Computed values

compound	space group	case	functional	remark	result
Ba₂Sr₃O₅	P3̄m1, No. 164	-	r2SCAN	-	ρ 5.56 g/cc; ΔE vs. competing phases 13 meV/atom; atomisation energy per atom 5.24 eV/atom
MgB₂O₄	I4̄, No. 82	-	AFQMC on cohesion (against r2SCAN)	-	AFQMC correction to the cohesive energy -0.05 eV/atom
TaCrC	Cm	-	r2SCAN	-	max. atomic moment 3.29 μB; J_s 0.00 T; magnitude of the spin polarisation of the Fermi-level density of states 0.00 %
Al₂BiAs	I4̄2d, No. 122	-	AFQMC on cohesion (with the RPA's size correction)	-	atomisation energy per atom calculated with AFQMC 3.47 eV/atom; ratio of the correlation contribution to the total cohesive energy 47 %
YCoO3	Pnma	-	HSE06	-	V/N 10.1 A^3/atom
Li₂FeF₄	P4/mmm, No. 123	-	r2SCAN+U	-	max. atomic moment 3.47 μB; J_s 0.00 T; energy by which FM order is favored over the best competing order -37 meV per magnetic atom
Ba₂ScCrN₄	C2/m, No. 12	-	r2SCAN	-	ρ 5.00 g/cc; ΔE vs. competing phases 160 meV/atom; atomisation energy per atom 5.01 eV/atom
BiSnCl₅	P2₁/c, No. 14	-	r2SCAN+rVV10	-	ρ 4.57 g/cc; ΔE vs. competing phases 11 meV/atom; atomisation energy per atom 3.01 eV/atom
CaCdO2	R-3m	-	r2SCAN+rVV10	-	total magnetic moment per atom 0.00 Bohr magnetons per atom
Y₂Co₂O₇	Fd3̄m, No. 227	-	r2SCAN+U	-	V/N 10.8 A^3/atom
VOSe	C2/m	-	r2SCAN+rVV10	the magnetic order is undecided	max. atomic moment 1.25 μB; J_s 0.27 T; magnitude of the spin polarisation of the Fermi-level density of states 72 %; energy by which FM order is favored over the best competing order 2 meV per magnetic atom
TaB₆	R3̄m, No. 166	-	r2SCAN	-	V/N 8.2 A^3/atom
Ir3V2O10	P42/mnm	double counting: following, bands: pbesol, kelvin: 600	PBEsol+DMFT at 600 K, paramagnetic	-	paramagnetic DMFT band gap 0.0 eV; m*/m_band (DMFT) 2.16; Sommerfeld coefficient γ per formula unit from DMFT 61.2 mJ/(mol K²); largest long-time local moment (z component, paramagnetic DMFT) 1.41 μB; maximum root-mean-square z component of the instantaneous local moment in DMFT 1.99 μB
SnSiSe3	Ibam	(110) surface	r2SCAN+rVV10	-	surface energy per unit area 0.16 J m-2
VCu	Cmmm	-	r2SCAN	-	E_form 0.02 eV/atom
CuMoF₅	P1̄, No. 2	-	r2SCAN+U	-	ρ 4.52 g/cc; ΔE vs. competing phases 39 meV/atom